{"compound": "LiN2 (20-21)", "space_group": "P63/mmc", "method": "r2SCAN+rVV10", "E_surf [J m⁻²]": 0.59}
{"compound": "Ge3As2Se6", "space_group": "R-3m", "method": "r2SCAN+rVV10", "equilibrium crystal shape (ECS) elongation": 1, "flatness of the Wulff polyhedron": 1.85, "proportion of the equilibrium particle surface occupied by the dominant facet type [%]": 45, "area-weighted mean surface energy from the Wulff construction [J m⁻²]": 0.26, "formation energy of a 5 nm nanoparticle [eV atom⁻¹]": -0.083, "Wadell sphericity of the Wulff polyhedron": 0.86}
{"compound": "ZrWTc2 (211)", "space_group": "Fm-3m", "method": "r²SCAN", "work function [eV]": 3.76}
{"compound": "TiSnO4", "space_group": "Cmmm", "method": "HSE06 with spin-orbit coupling where it matters, at 300 K", "n-type DOS effective mass md* at the HSE06 level [m₀]": 0.67}
{"compound": "SrLuCuSe3 (010)", "space_group": "Cmcm", "method": "r²SCAN", "E_surf [J m⁻²]": 0.66}
{"compound": "PtZn2Ga", "space_group": "P63/mmc", "method": "r²SCAN", "G-modulus [GPa]": 48, "tensile modulus [GPa]": 128}
{"compound": "Mg15CdZn8Se16S8", "space_group": "P1", "method": "r2SCANh", "net magnetization [μB/atom]": 0.00}
{"compound": "V2SiO5", "space_group": "I41/amd", "method": "r²SCAN", "density ρ [g cm⁻³]": 3.90, "decomposition energy (negative if stable) [meV atom⁻¹]": 6, "atomization energy per atom [eV atom⁻¹]": 6.31}
{"compound": "ordered Mg0.5Hg0.5Te", "space_group": "R3m", "system": "Cd in an interstitial position (Cd(i))", "method": "the study of a defect (r2SCAN+rVV10, against HSE06's band edges)", "defect formation energy for a midgap Fermi level, minimized over the allowed atomic chemical potentials [eV]": 0.86, "midgap interstitial formation energy E_form relative to the elemental phase [eV]": 0.14}
{"compound": "SmSb3Se6", "space_group": "P21/m", "method": "r2SCAN+rVV10", "atomic volume [Å^3/atom]": 28.1}
{"compound": "mu-Nb6Ni7 (01-12)", "method": "r²SCAN", "E_surf [J m⁻²]": 2.65}
{"compound": "NdTl", "space_group": "Pm-3m", "system": "spin-paired calculation", "method": "r²SCAN", "density ρ [g cm⁻³]": 9.86, "DOS(EF) [per eV per atom]": 0.613}
{"compound": "Pd2CuGa6 (01-12)", "space_group": "P-3m1", "method": "r²SCAN", "E_surf [J m⁻²]": 1.04}
{"compound": "Cu7Zn4Si", "space_group": "P-1", "method": "r²SCAN", "G-modulus [GPa]": 42, "tensile modulus [GPa]": 116}
{"compound": "CaGaN", "space_group": "P4/nmm", "system": "(001) surface", "method": "r²SCAN", "remark": "on (001), next to Ca and N", "energy of dissociatively adsorbed H2 with adjacent fragments, using the r²SCAN functional [eV]": 0.02}
{"compound": "RbAgO", "space_group": "I4/mmm", "method": "HSE06", "computed direct gap Eg^dir [eV]": 2.85}
{"compound": "KLiTe", "space_group": "P4/nmm", "method": "TDDFT on the F centre (PBE0, in an embedded cluster)", "average TD-DFT excitation energy of the F-center absorption band [eV]": 2.19, "TD-DFT energy of the lowest component of the F-centre absorption band [eV]": 2.053, "F-center band splitting (TDDFT) [eV]": 0.20}
{"compound": "FeB-type ZrGe (210)", "method": "RPBE", "remark": "on (210), O next to Zr, H to Ge and Zr", "RPBE energy barrier for dissociative chemisorption of H2O(g) [eV]": 0.13, "RPBE activation energy for H2O* dissociation [eV]": 0.69, "ETS for H2O dissociation in RPBE [eV]": 0.13, "RPBE dissociative adsorption energy of H2O (adjacent fragments) [eV]": -0.36}
{"compound": "Ba2Ti3Nb4O18", "space_group": "P21/c", "method": "r2SCAN+U", "ΔHf [eV atom⁻¹]": -3.25}
{"compound": "LaRhCu", "space_group": "Pnma", "method": "revTPSS", "ΔHf [eV atom⁻¹]": -0.35}
{"compound": "Nb11Ga4", "space_group": "P2/m", "method": "PBEsol", "atomic volume [Å^3/atom]": 16.8}
{"compound": "Cd3Se2S", "space_group": "Cc", "system": "Cu in an interstitial position (Cu(i))", "method": "r2SCAN+rVV10", "remark": "may include the filling of a band", "interstitial copper binding energy [eV]": -1.90}
{"compound": "orthorhombic CaNbO3 (120)", "method": "PBEsol", "E_surf [J m⁻²]": 1.30}
{"compound": "ZrCu4Ag (100)", "space_group": "F-43m", "method": "r²SCAN", "work function [eV]": 4.47}
{"compound": "CuInSiS4", "space_group": "I-4", "method": "r2SCAN+rVV10", "density ρ [g cm⁻³]": 3.72, "decomposition energy (negative if stable) [meV atom⁻¹]": -11, "atomization energy per atom [eV atom⁻¹]": 4.11}
{"compound": "PbTcO3", "space_group": "Imma", "method": "r²SCAN", "maximum local moment m_max [μB]": 1.53, "magnetisation μ0M [T]": 0.00, "lowest energy among non-FM spin configurations, referenced to FM [meV per magnetic atom]": -307}
{"compound": "beta-AgVO3", "space_group": "Cm", "method": "HSE06", "computed direct gap Eg^dir [eV]": 2.87}
{"compound": "UIrGe", "space_group": "Pnma", "method": "r2SCAN+rVV10", "ΔHf [eV atom⁻¹]": -0.73}
{"compound": "HfSnO4", "space_group": "Cmmm", "method": "an optimally tuned hybrid (PBE-based)", "short-range HFX fraction αSR (tuned) [%]": 26.0, "⟨r²⟩ − ⟨r⟩² of the Wannier function used for tuning [Å²]": 0.93}
{"compound": "KC4O3N2H4I", "space_group": "P21/c", "method": "r²SCAN", "ΔHf [eV atom⁻¹]": -0.73}
{"compound": "V4AlGeC2", "space_group": "P-6m2", "method": "r²SCAN", "atomic volume [Å^3/atom]": 11.8}
{"compound": "LaSb3S6", "space_group": "P21/m", "method": "DD-r2SCANH with spin-orbit coupling", "computed Eg [eV]": 1.79}